DFT results

crystal & symmetry & case & observed & functional & remark & result \\
\hline
B4 magnesia & - & sheared by +1.8% between the [1-100] and [0001] axes & unstrained MgO (magnesia, Fm-3m): band gap = 7.8 eV & GW (G₀W₀@PBE) & - & calculated band-gap energy 5.49 eV \\
copper antimony disulphide & Pnma & uniaxially strained by +0.5% along [001] & unstrained CuSbS2 (Pnma): band gap = 1.5 eV & RPBE & - & calculated band-gap energy 0.82 eV \\
ordered In$_{0.5}$Ga$_{0.5}$As & Cm & uniaxially strained by +0.8% along [010] & - & DFT-PBEsol & - & longest center-to-vertex distance in the As coordination polyhedron 2.650 Å; mean transverse normal strain -0.244 % \\
TaSnPt$_2$Te$_8$ & P2/m & - & - & PET-OMat-S (machine-learned potential) & doubtful: it includes the strain energy of another functional's geometry & ΔE$_f$ -0.25 eV atom⁻¹ \\
ordered Si$_{0.5}$Ge$_{0.125}$Sn$_{0.375}$ & P2 & - & - & rVV10 & - & ΔE$_f$ 0.15 eV atom⁻¹ \\
ordered Mg$_{0.5}$Zn$_{0.5}$O & Cmmm & biaxially strained by +0.8% in the (001) plane & - & PET-OMAD-S (machine-learned potential) & - & volume per atom 12.5 Å^3/atom \\
CoPt$_3$Ni$_2$Cu$_6$ & Pmm2 & biaxially strained by -1.2% in the (100) plane & - & EAM (force field) & - & volume per atom 11.6 Å^3/atom \\
Cr$_2$GeO$_4$F$_2$ & Pnma & - & - & r²SCAN+rVV10 & not the ground state & largest local spin magnetic moment μ$_{spin}$ 2.387 μB \\